Computed values

According to DFT-r2SCAN, Ag on Zn's site next to a vacancy of O in wurtzite ZnO (P63mc) (charge -1) (remark: such values missed their lab check, which had only other elements) has a ΔEB(Zn 2p) relative to the perfect crystal (initial state, mean of 3 atoms 2.1 Å from the defect centre) of 0.37 eV, an initial-state Zn 2p core-level shift ΔEB with respect to the perfect crystal for the atom at 3.1 Å from the defect centre of -0.45 eV, an initial-state Zn 2p core-level shift ΔEB with respect to the perfect crystal for the atom at 3.5 Å from the defect centre of -0.48 eV, a ΔEB(Zn 2p) relative to the perfect crystal (initial state, mean of 2 atoms 4.0 Å from the defect centre) of -0.48 eV and a ΔEB(Zn 2p) relative to the perfect crystal (initial state, mean of 2 atoms 4.3 Å from the defect centre) of -0.48 eV.